A Ge_Ti center in rutile (TiO2) was studied in r2SCAN (remark: this charge state isn't settled), where its Q_Bader(Ge), q = +2 equals 2.54 e. A Ge_Al center in GaAlSb2 (gallium aluminum antimonide) [P-4m2, No. 115] (atomically ordered alloy) was studied in r2SCAN+rVV10, where its Q_Bader(Ge), q = +1 equals 0.04 e.